| compound | symmetry | case | theory | remark | result |
|---|---|---|---|---|---|
| OH-terminated anatase TiO$_2$(001) (4.7 terminal OH nm⁻²) | - | N atom (in C12H30N3Ti; bonded to 2 C and Ti; one of 3 alike) of the adsorbed product of the step O-H* + Ti(NEt2)4 → O-Ti(NEt2)3* + HNEt2, coverage 0.78 per nm² | r2SCAN ΔSCF on r2SCAN+rVV10 geometries | not checked against measurements; the real surface's full reconstruction is left out; the product may have lower forms | core-level N 1s binding-energy shift (relative to N bonded to 2 C and Ti in gaseous Ti(NEt2)4) 0.20 eV; initial-state part of the N 1s shift (relative to N bonded to 2 C and Ti in gaseous Ti(NEt2)4) 1.04 eV; final-state (screening) part of the N 1s shift (relative to N bonded to 2 C and Ti in gaseous Ti(NEt2)4) -0.84 eV |
| Hf | #194 | in tension along [2-1-10], other stresses relaxed | PBEsol | - | σ$_{true}$ at 6.8% tensile strain 5.19 GPa; σ$_{true}$ at 7.5% tensile strain 5.10 GPa |
| WOF$_4$* → WOF$_3$* + F* on O-precovered, Si-terminated tetragonal WSi$_2$(112) (12.1 O/nm²) | - | 1.24 nm² cell | harmonic transition-state theory on r2SCAN+rVV10//rev-vdW-DF2 | the same calculation in rev-vdW-DF2 missed its lab check on clean surfaces' barriers; the surface itself rearranges; an adsorbed state may be short-lived; it may split as it lands; the barrier may be too high, as the path starts above the reactants' lowest state; the layer rearranges into a higher form than its reference, and a lower one may exist; may include a further rebuilding of the surface; DFT didn't follow the whole path; an earlier saddle may be higher | log10 of the forward rate coefficient in s⁻¹ at 200 °C 9.4; log10 of the forward rate coefficient in s⁻¹ at 300 °C 10.0; log10 of the forward rate coefficient in s⁻¹ at 400 °C 10.4 |
| subsurface interstitial S under the stepped Rh(211) surface | - | 1.4 S atoms/nm², most stable site up to 2.15 Å deep | RPBE on rescaled rev-vdW-DF2 geometries | the same calculation in rev-vdW-DF2 missed its lab check on pure metals; a host atom moved far off its site | reaction energy for H$_2$S(g) → S(absorbed) + H$_2$(g) (negative if exothermic) 0.41 eV; energy referenced to sulfur adsorbed on the surface 2.44 eV |
| isolated Al adatom at an Zn-alloyed A-type step edge on Al(111) (Zn in alternate edge sites) | - | - | PBEsol | the adatom is metastable, as it's lower once it enters or rearranges the surface; the added element's arrangement is assumed | relative energy of the lower-edge step site (terrace = 0) -0.769 eV |
| unmodified TiN (100) surface | - | ordered monolayer of the carboxylic acid C13H23F3O2 (R-COOH → RCOO* + ½ H2, R = 12,12,12-trifluorododecyl), 3.74 molecules per nm², 1 per cell | BEEF-vdW on rev-vdW-DF2 geometries | this kind of calculation missed its lab check; such changes were mostly too negative | work function change upon coating 1.11 eV |
| Ru(0001), with a quarter layer of O in hcp hollows (2×2) | - | intact adsorbed Hf(MeCp)2Me(OMe), coverage 0.57 per nm² | r2SCAN on r2SCAN+rVV10 geometries | at best metastable, as a reacted form is lower | Φ (with adsorbate) 4.04 eV |
| Y substituting for Zr in amorphous Zr$_{41}$Si$_{11}$N$_{48}$ | - | mean over sites | RPBE on r2SCAN geometries | not checked against measurements; a learned potential made the glass; some hops don't start from their lowest state; sites were chosen for an easy hop of the host's atom | energy barrier for hopping into an adjacent Zr vacancy 1.31 eV |
| first intermediate in the aqueous cleavage of the Ge-S bond of Ge(OH)3-SGeH3 (a cluster model of sulfur-passivated germanium) by HF | - | 3 further explicit waters, etchant at 1 mol/L, associative path; at this point: adduct | ωB97M-V/SMD//B3LYP-D4 | - | bond order (Wiberg) of the Ge–S linkage to the departing fragment 0.91; IAO charge on the central Ge atom 1.53 e; intrinsic atomic orbital (IAO) charge of the departing sulfur -0.49 e; bond order (Wiberg) of the new Ge–F linkage 0.45 |
| Pca2_1 Hf$_{0.5}$Zr$_{0.5}$O$_2$(111) ferroelectric capacitor with Rh(111) electrodes under short-circuit boundary conditions | - | 6 cation planes thick, ordered alloy, fcc Rh strained to fit the film, abrupt single-domain model, polarization counted from cubic fluorite, polarized from bottom to top, with one O vacancy just above cation plane 4 from the bottom (by its place in the cubic fluorite), on a site that is fourfold in the bulk, one per 45 Å², neutral cell | r2SCAN+rVV10 | not checked against measurements | vacancy–Zr NN distance in the optimized structure 2.15 angstrom; vacancy–O NN distance in the optimized structure 2.41 angstrom; vacancy–Hf NN distance in the optimized structure 2.24 angstrom |
| unmodified MgO (100) surface | - | ordered monolayer of C6H6O (R-OH → RO* + H*, R = phenyl, H* on a surface anion), 4.55 molecules per nm², 2 per cell | rev-vdW-DF2 | this kind of calculation missed its lab check; protons moved, so the layer isn't quite the equation's product | height of the monolayer's topmost atom above that of the uncoated surface, excluding hydrogen atoms 5.8 angstrom |
| amorphous indium gallium oxide with an atomic In:Ga ratio of 1:2 | - | O atom (bonded to 1 In and 2 Ga at 1.87 to 2.13 Å), defect-free, quenched sample 7 | r2SCAN | such values missed their lab check; a learned potential made the glass | oxygen-17 quadrupolar coupling C_Q 3.04 MHz; quadrupolar asymmetry parameter η$_Q$ 0.76 |
| bare monoclinic HfO2(-111) | - | C atom (bonded to H, 2 C and Zr; one of 5 alike) of intact adsorbed ZrCp(NMe2)3, coverage 0.76 per nm² | r2SCAN+rVV10 | - | d_C-H 1.08 angstrom; bonded C–C distance 1.41 angstrom; d_C-Zr 2.59 angstrom; height z (z = 0 at the top heavy atom of the adsorbate-free surface) 3.0 angstrom |
| HfZrO4 | Pc | La on Zr's site next to N on O's site, polar orthorhombic phase, Hf and Zr in alternate (001) planes, charge +1, spin 1/2, on the O site with 2 Hf and 2 Zr at a mean 2.19 Å, about C1 symmetry, nucleus: O with 2 Zr at 2.12 to 2.27 Å and 2 Hf at 2.13 to 2.36 Å, 2.67 Å from the atom with the most spin | HSE06 | - | smallest-magnitude principal value of the ¹⁷O hyperfine tensor -0.12 MHz; ¹⁷O HFC principal value A$_{ii}$ (second largest in magnitude) -0.20 MHz; ¹⁷O A-tensor eigenvalue of largest magnitude -7.89 MHz; core spin-polarisation contribution to A$_{iso}$(¹⁷O) 1.85 MHz |
| 4H-SiC | - | Si-O pair (Si$_\text{C}$–O$_\text{i}$), 4H polytype, charge +1, spin 1/2, on the quasi-cubic site of C, about C1 symmetry, nucleus: Si with 4 C at 1.87 to 1.89 Å, 4.63 Å from the atom with the most spin | DD-PBE0 on HSE06 geometries | this charge is never the stable one | spin density integrated over the atom's Voronoi cell 0.044 electrons |
| amorphous gallium zinc oxide with an atomic Ga:Zn ratio of 2:1 | - | O atom (bonded to 2 Ga and 1 Zn; 2.77 Å from the defect) (the lower in coupling of 2 such) at interstitial H (charge -1; as H on metal; nearest metals Ga at 1.6 Å, Ga at 2.7 Å, Zn at 3.0 Å, Zn at 3.0 Å and Ga at 3.1 Å) | LAK on r2SCAN geometries | such values missed their lab check; a learned potential made the glass; usually not the lowest form at this charge | oxygen-17 quadrupolar coupling C_Q 5.03 MHz |